compound & symmetry & case & method & remark & result \\
\hline
non-crystalline In-Zn oxide of metal composition In:Zn = 1:3 & - & In atom (bonded to 4 O; to 5 O without the defect; 2.48 Å from the defect) at an O vacancy (charge +2; the missing O was bonded to 1 In and 3 Zn; nearest metals Zn at 2.3 Å, Zn at 2.3 Å, Zn at 2.5 Å, In at 2.5 Å and Zn at 3.1 Å) & LAK on r²SCAN geometries & such values missed their lab check, which had only other elements; a learned potential made the glass; includes a lasting rearrangement of the glass & ¹¹⁵In quadrupolar coupling constant C_Q 437 MHz \\
step N$_2$O* → N$_2$* + O* on p-cymene-precovered Ru(0001) (0.6 p-cymene/nm²) & - & 1.59 nm² cell, cymene: p-cymene & rev-vdW-DF2 & not checked against measurements & ΔE of reaction with adsorbates at infinite separation -2.83 eV \\
a rearranged form of hydroxylated tetragonal SrTiO3(001), SrO-ended, with OH that bridge two Sr and lattice OH, after replacing 3.3 OH per nm² by F & - & 1.21 nm² cell & r²SCAN+rVV10 & - & mean Bader charge of added F bonded to 2 Sr -0.84 e; mean F-Sr bond length for added F bonded to 2 Sr 2.433 Å \\
amorphous Ga-Zn oxide (Ga:Zn = 1:1) & - & Zn atom (bonded to 4 O; 2.44 Å from the defect) at an O vacancy holding one H (charge -1; as H on metal; the missing O was bonded to 1 Ga and 3 Zn; nearest metals Zn at 1.7 Å, Ga at 1.7 Å, Zn at 1.8 Å, Zn at 2.1 Å and Zn at 3.7 Å) & r2SCAN & not checked against measurements; a learned potential made the glass; it may ionize in a larger cell; metals trap two of the electrons; without the cell's charged background, about 0.2 eV higher per unit of positive charge; with the core hole its sign may differ & Zn 1s BE shift (initial state only) vs. mean Zn BE of the defect-free film -0.26 eV; Zn 1s binding energy shift in the initial-state approximation, relative to the same atom without the defect -0.04 eV \\
TaC (tantalum(IV) carbide) & Fm$\bar{3}$m, #225 & point defect Na$_{\mathrm{Ta}}$ & r2SCAN & not checked against measurements & heat of solution of sodium (references: bulk Na and bulk Ta) 2.80 eV \\
hydroxylated ($\bar{1}$11) surface of monoclinic ZrO$_2$ with 4.5 bridging OH groups per nm² & - & surface O atom (bonded to H and Zr, and to Sn of the adsorbate; accepting an H bond from O; 0.4 Å above the adsorbate-free surface's top heavy atom) beside intact adsorbed Sn(NMe2)4, surface concentration Γ = 0.75 nm⁻² & PBEsol ΔSCF on r²SCAN+rVV10 geometries & its lab check passed, but had no case like this; a bond of the surface opens & E$_B$(O 1s) (adsorbate-free surface E$_{vac}$ = 0, calibrated to one experimental line) 536.12 eV; binding energy offset of the oxygen 1s photoemission peak from the substrate's own peak 1.29 eV \\
a-InGaZnO (In:Ga:Zn = 1:3:6) & - & 12 O atoms (those within 4 Å of the defect) at an O vacancy (charge +2; the missing O was bonded to 2 Ga and 2 Zn; nearest metals Zn at 2.1 Å, Ga at 2.5 Å, Zn at 2.5 Å, Ga at 3.3 Å and Ga at 3.3 Å) & r2SCAN & not checked against measurements; a learned potential made the glass; includes a lasting rearrangement of the glass; without the cell's charged background, about 0.2 eV higher per unit of positive charge & average initial-state O 1s BE shift vs. the same atoms in the defect-free cell -0.03 eV \\
a free-standing (001) film of 6 cation layers cut from polar orthorhombic (Pca21) ZrO2 & - & polar axis c, 1×2 cell, with 2 × (OH⁻ added on the positive face and H⁺ added on the negative face), doped with 2 Lu for Zr and 1 O vacancy per 53 Å² cell, dopants in the outermost cation layer at the polarization's negative face & PBEsol on r²SCAN+rVV10 geometries & the same calculation in r2SCAN+rVV10 missed its lab check; the doped film is only metastable with the dopants in the middle; includes a rearrangement of a face with the dopants in the middle & energy change on moving Lu from the film's middle to the site, negative if favorable -0.101 eV per Lu \\
monoclinic hafnium(IV) oxide & - & Y$_{\mathrm{Hf}}$-Ta$_{\mathrm{Hf}}$ complex, charge -1, spin 1/2, about C1 symmetry, nucleus: Hf with 7 O at 2.04 to 2.24 Å, 3.41 Å from the atom with the most spin & PBEsol on HSE06 geometries & - & Voronoi atomic spin population ρ 0.013 electrons \\
SrTiO$_3$ (perovskite, 8 f.u. cell, 4 Ca in place of Sr, 4 Hf in place of Ti) & - & one special quasirandom structure, stress-free, space group P1, pseudo-cubic axes ordered a ≤ b ≤ c & r²SCAN+rVV10 & not checked against measurements; the perovskite cell's tilts and polarity may come from its cation order; the cell is polar, so this may be a frozen ferroelectric's response; omits the quantum motion that keeps real SrTiO3 non-polar; includes local shifts around the defects & polarization estimated from nominal ionic charges 8.5 μC cm⁻² \\
amorphous In-Ga-Zn oxide (In:Ga:Zn = 2:1:3) & - & O atom (bonded to 2 In and 1 Ga; to 3 In and 1 Ga without the defect; 2.25 Å from the defect) at an O vacancy (charge +2; the missing O was bonded to 3 In and 1 Zn; nearest metals Zn at 2.1 Å, In at 2.2 Å, In at 2.4 Å, In at 2.6 Å and In at 3.5 Å) & r2SCAN & not checked against measurements; a learned potential made the glass; includes a lasting rearrangement of the glass; without the cell's charged background, about 0.2 eV higher per unit of positive charge; with the core hole its sign may differ & O 1s BE shift (initial state only) vs. mean O BE of the defect-free film 0.10 eV; O 1s binding energy shift in the initial-state approximation, relative to the same atom without the defect 0.32 eV \\
CHD* on Pt(111) & - & chd: 1,3-cyclohexadiene & rev-vdW-DF2 & - & shortest adsorbate-to-substrate C–Pt bond distance 2.11 Å; longest C-C bond length in the adsorbate 1.53 Å \\
InGaZnO$_4$ (amorphous, low density, 4.75 g/cm³) & - & Zn atom (bonded to 4 O; 3.17 Å from the defect) at an O vacancy holding two H (charge 0; as two H on metals; the missing O was bonded to 1 In and 3 Zn; nearest metals Zn at 1.8 Å, In at 1.9 Å, Zn at 2.0 Å, Zn at 3.2 Å and Zn at 3.2 Å) & LAK on r²SCAN geometries & such values missed their lab check; a learned potential made the glass; includes a lasting rearrangement of the glass & ⁶⁷Zn NMR quadrupolar coupling parameter C_Q -7.8 MHz \\
product complex of the gas-phase ligand exchange Cu(iPr-amd) + AlI3 → CuI + Al(iPr-amd)I2 & - & singlet; iPr-amd: N,N'-diisopropylacetamidinate & PBE0-D3(BJ)//ωB97X-D3(BJ) & not checked against measurements & 298 K enthalpy referenced to the isolated reactants -354.0 kJ mol⁻¹ \\
additional H atom adsorbed on the Si-terminated (112) surface of tetragonal MoSi$_2$ carrying 7.3 preadsorbed H per nm² & - & surface cell area 1.65 nm² & optB88-vdW//rev-vdW-DF2 & the same calculation in rev-vdW-DF2 missed its lab check on clean surfaces & ΔE$_{form}$, H$_2$(g) reference -0.26 eV \\
SiH3OC(CH3)(CHC(CH3)(O)) adsorbed on Ni/Si-terminated NiSi(010) (axes b < a < c) & - & - & rev-vdW-DF2 & a lower, chelated state may have been missed & ZPE change on adsorption -0.07 eV; q$_{ads}$ (Bader) -2.19 e; work-function difference between the surface with and without the adsorbate, one adsorbate per 1.16 nm² -0.23 eV; harmonic ν$_{max}$ of the adsorbate 3058 cm-1 \\
β-Si$_3$N$_4$(0001) surface with 6.0 NH$_2$/nm² and 6.0 NH/nm² & - & reaction N-H* + Mn(EtCp)2 → N-Mn(EtCp)* + EtCpH (first ligand exchange), 1.50 nm² surface cell & rev-vdW-DF2//r²SCAN+rVV10 & r2SCAN+rVV10 missed its lab check on barriers; a higher saddle may lie on the way; a spin crossing wasn't calculated; the gas's spin state is unsure & saddle-point energy relative to the separated reactants 0.42 eV \\
N$_2$H$_4$* → 2 NH$_2$* on Cp-precovered Ir(111) (1.9 Cp/nm²) & - & surface cell area 1.61 nm² & harmonic transition-state theory on rev-vdW-DF2 & this method missed its lab check on clean surfaces' barriers; the layer has a lower arrangement that the search missed & log₁₀ of the forward rate constant k$_f$ (s⁻¹) at 200 °C 8.7; log₁₀ of the forward rate constant k$_f$ (s⁻¹) at 300 °C 9.3; log₁₀ of the forward rate constant k$_f$ (s⁻¹) at 400 °C 9.7 \\
zinc-blende Al$_{0.67}$Sc$_{0.33}$N co-doped with 4.17% Hf on the cation sublattice and 4.17% C on the anion sublattice & - & zero pressure, one Al$_{30}$Sc$_{16}$Hf$_2$C$_2$N$_{46}$ SQS & r²SCAN+rVV10 & - & ECN of Al 4.0; average bond length of Al 1.920 Å; ECN of Sc 4.0; average bond length of Sc 2.079 Å; ECN of Hf 4.0; average bond length of Hf 2.049 Å \\
amorphous GeS2 & - & reaction S-S + CH3OH → S-OCH3 + H-S of one molecule with one S-S bond, at one 2.06 Å bond picked as typical, with the attacked S bonded to 1 S and 1 Ge, and the leaving S to 2 S at an angle of 107° to the bond & r²SCAN+rVV10 & not checked against measurements; a learned potential made the glass & insertion energy of the intact molecule from the gas phase to a site beside the bond in the empty glass -0.55 eV \\
4H-carborundum & - & defect pair of substitutional vanadium on the Si site and antisite C on the Si sublattice, 4H polytype, charge -1, spin 1, on the quasi-cubic site of Si and the quasi-cubic site of Si, about C1 symmetry, nucleus: Si with 4 C at 1.85 to 1.91 Å, 3.06 Å from the atom with the most spin & DD-PBE0 on HSE06 geometries & the isotropic part lacks core polarization & ²⁹Si Fermi contact term -20.0 MHz; ²⁹Si anisotropic hyperfine parameter b (with A∥ = a + 2b) -0.78 MHz \\
RP-type layered perovskite Sr$_3$Ti$_2$O$_7$ & - & epitaxial (001) film at -0.5% misfit strain, I4/mmm symmetry, axes referred to the undistorted Ruddlesden-Popper cell, a ≤ b & r²SCAN+rVV10 & this method missed its lab check; r2SCAN+rVV10 missed a lab check of how strain shifts anatase's soft mode & relative contribution of the soft mode to the lattice dielectric constant along a 0.75; soft-mode share of the b-axis lattice permittivity 0.75 \\
Sc(N(CH3)2) adsorbed on Sc/Si-terminated ScSi(010) (axes c < a < b) & - & - & rev-vdW-DF2 & - & shortest adsorbate-to-substrate Sc–Si bond distance 2.60 Å; shortest bond from adsorbate Sc to surface Sc 3.19 Å; shortest adsorbate-to-substrate N–Sc bond distance 2.28 Å; adsorbate Sc–N bond length 2.15 Å; adsorbate C–N bond length 1.47 Å \\
polar orthorhombic Hf$_{0.5}$Zr$_{0.5}$O$_2$(001) thin film (space group Pca2_1) with nickel (001) top and bottom electrodes shorted together & - & 4-cation-plane slab with ordered cations, fcc Ni epitaxially strained to the slab, atomically abrupt contacts, no domain walls, zero of polarization at cubic fluorite & r²SCAN+rVV10 & not checked against measurements & average out-of-plane polar cation–anion displacement in the bulk 0.29 Å \\
Si(111)-F surface & - & reaction H(g) + F* → HF(g) (abstraction by a radical) at a surface Si atom, 1.15 nm² surface cell & r²SCAN+rVV10 & - & R(H-F) in the transition-state geometry, new bond 1.24 Å; TS bond length of the Si–F bond that is cleaved 1.80 Å; lower bound on ν$_{imag}$ at the transition state 1428 cm-1 \\
rutile titanium(IV) oxide & - & point defect Pt$_{\mathrm{Ti}}$, total magnetic moment 2 μB for q = +2 and 1 μB for q = +1 & HISS & the spin is unsure; the carrier changes its orbital on the way; depends on the cell's size; the host also self-traps holes; such barriers missed their lab check, and real ones can be far lower & activation barrier for capture of a hole at charge +1, Marcus model 0.00 eV \\
substitutional silicon defect (Si_C) near the Al$_2$O$_3$-on-SiC interface (4H polytype, (0001) plane) & - & C face ((000$\bar{1}$)) of 4H-SiC in contact with Al$_2$O$_3$, interface 2, 0.5 Å in on the 4H-SiC side, 1 O + 3 Si neighbours bonded & HSE06 & one site in one model; not converged with the cell's size; this method missed its lab check & trap energy E$_T$ − E$_V$ for the +1/0 transition, with respect to the a-Al$_2$O$_3$ valence band 2.99 eV; trap level (+1/0) below E$_C$ of a-Al$_2$O$_3$ 2.44 eV \\
ceria (ceric oxide) & - & substitutional vanadium on the Ce site & r²SCAN with HSE06 band edges & less sure for a partly filled d or f shell; r2SCAN misplaces the host's 4f levels; the host's gap may be too narrow; this method missed its lab check & transition level ε(+2/+1) measured from the VBM 0.58 eV; transition level ε(+2/+1) measured down from the CBM 3.04 eV; transition level ε(+1/-1) measured from the VBM 2.87 eV; transition level ε(+1/-1) measured down from the CBM 0.76 eV \\
vapor-phase ligand metathesis of GeCl(CH$_3$)$_3$ with Al(CH$_3$)$_3$ giving Ge(CH$_3$)$_4$ and Al(CH$_3$)$_2$Cl & - & - & ωB97M-V//ωB97X-D3(BJ) & not checked against measurements & activation enthalpy at 298 K relative to the separated reactants on the singlet surface 60.0 kJ mol⁻¹ \\
H_O in a-InGaO (In:Ga = 2:1) & - & - & HISS & a learned potential made the glass; not checked against measurements; in r2SCAN it would probably ionise first at some sites & standard deviation over sites of the lowest single-hop barrier, charge +1, from H on metal to a hydroxyl 0.47 eV \\
amorphous In-Ga oxide (In:Ga = 1:2) & - & O atom (bonded to 2 In and 1 Ga; 3.33 Å from the defect) at an O vacancy (charge +2; the missing O was bonded to 1 In and 2 Ga; nearest metals In at 2.4 Å, Ga at 2.5 Å, Ga at 2.6 Å, Ga at 2.8 Å and Ga at 3.2 Å) & HSE06 on r²SCAN geometries & such values missed their lab check; a learned potential made the glass; includes a lasting rearrangement of the glass & ¹⁷O quadrupolar coupling constant C_Q 4.90 MHz \\
a-InGaZnO (In:Ga:Zn = 2:3:1) & - & In atom (bonded to 6 O; 2.82 Å from the defect) at an O vacancy holding two H (charge +2; as one H on metal and a hydroxyl; the missing O was bonded to 2 In and 1 Ga; nearest metals Ga at 1.8 Å, In at 2.1 Å, In at 2.5 Å, Ga at 2.9 Å and Zn at 3.1 Å) & r2SCAN & such values missed their lab check, which had only other elements; a learned potential made the glass & ¹¹⁵In quadrupolar coupling constant C_Q 213 MHz; η$_Q$ 0.89 \\